First-principles data

Compound & Case & Theory & Remark & Result \\
\hline
the reaction Rh(acac)(CO)2* → Rh(CH3C(O)CHC(CH2)O)(CO)2* + H* on Rh(111) precovered with 11.4 Al per nm² & 1.57 nm² cell, acac: acetylacetonate & rev-vdW-DF2 & this method missed its lab check on clean surfaces' barriers; the surface itself rearranges; a bond is so stretched that an adsorbate may be little more than its pieces; it may split as it lands; the layer has a lower arrangement that the search missed; the search may have missed a lower arrangement of the layer; further bonds break past the saddle & forward activation barrier from the adsorbed reactant 1.29 eV \\
the reaction Ni(tmeda)* → Ni(CH3N(CH3)CH2CHN(CH3)CH3)* + H* on Al-terminated NiAl(100) & tmeda: tetramethylethylenediamine & rev-vdW-DF2 & this method missed its lab check; the barrier may be too low, as DFT didn't follow the whole path & forward activation barrier from the adsorbed reactant 1.10 eV \\
elementary step HCOOH* → CHOH* + O* on CH$_2$CHCH$_2$-covered Mo(321) with 2.7 preadsorbed CH$_2$CHCH$_2$ per nm² & surface cell area 1.11 nm² & RPBE//rev-vdW-DF2 & - & forward activation barrier from the adsorbed reactant 0.23 eV; reverse barrier referenced to the products adsorbed separately 1.16 eV; transition-state energy relative to that on the clean surface, both referenced to the gas phase 0.01 eV \\
reaction Al(CH3)3* → Al(CH3)2* + CH3* on Ru(10-15) precovered with 2.4 Me-amd per nm² & 1.69 nm² cell, Me-amd: N,N'-dimethylacetamidinate & RPBE//rev-vdW-DF2 & an adsorbed state may be short-lived; it may split as it lands; the barrier may be far too high, as the path may not begin at the reactant's lowest pose; the reactant is unbound in this method, so this means little & forward activation barrier from the adsorbed reactant 1.25 eV \\
elementary step CH$_3$CH$_2$I* → CH$_3$CHI* + H* on CO-covered Ir(111) with 7.8 preadsorbed CO per nm² & surface cell area 1.03 nm² & rev-vdW-DF2 & this method missed its lab check on clean surfaces' barriers; the layer rearranges into a higher form than its reference, and a lower one may exist; the barrier may be too high, as the path starts above the reactants' lowest state & forward activation barrier from the adsorbed reactant 1.55 eV \\
the reaction Hf(CH3O)(MeCp)(CH3)* → Hf(CH3O)(MeCp)* + CH3* on Hf/N-terminated HfN(100) & - & optB88-vdW//rev-vdW-DF2 & the same calculation in rev-vdW-DF2 missed its lab check; the saddle has no imaginary mode on a rigid slab & forward activation barrier from the adsorbed reactant 0.64 eV \\
CH$_3$CH(CH$_2$)NC(CH$_2$)NCH(CH$_3$)CH$_3$* dissociation to CH$_3$CH(CH$_3$)NC(CH$_2$)NCH(CH$_2$)CH$_2$* and H* on NiSi(010) with mixed Ni/Si termination (indexed with b < a < c) & - & r2SCAN+rVV10//rev-vdW-DF2 & the same calculation in rev-vdW-DF2 missed its lab check; the surface itself rearranges & forward activation barrier from the adsorbed reactant 1.03 eV \\
reaction Cu(iPr-amd)* → Cu* + iPr-amd* on Al-terminated θ-CuAl2(001) precovered with 5.5 C2H5 per nm² & 1.83 nm² cell, iPr-amd: N,N'-diisopropylacetamidinate & optB88-vdW//rev-vdW-DF2 & the same calculation in rev-vdW-DF2 missed its lab check on clean surfaces' barriers; the surface itself rearranges; the layer rearranges into a higher form than its reference, and a lower one may exist; an adsorbed state may be short-lived & forward activation barrier from the adsorbed reactant 1.10 eV \\
reaction Ti(CH3)2(Cp)* → Ti(CH3)2* + (Cp)* on Si/Ti-terminated Ti5Si3(0001) & - & optB88-vdW//rev-vdW-DF2 & the same calculation in rev-vdW-DF2 missed its lab check; the program warned about an electronic state; the saddle has no imaginary mode on a rigid slab; the barrier may be far too high, as the path may not begin at the reactant's lowest pose; an earlier saddle may be higher & forward activation barrier from the adsorbed reactant 0.63 eV \\
reaction Ru(Me-amd)2(CO)2* → Ru(Me-amd)(CO)2* + Me-amd* on Al-terminated RuAl(100) precovered with 4.3 C2H5 per nm² & 1.61 nm² cell, Me-amd: N,N'-dimethylacetamidinate & rev-vdW-DF2 & this method missed its lab check on clean surfaces' barriers; the barrier may be too high, as the path starts above the reactants' lowest state; only an estimate, as no saddle converged & forward activation barrier from the adsorbed reactant 1.80 eV; E$_{TS}$ − E(gas-phase reactant) 0.87 eV \\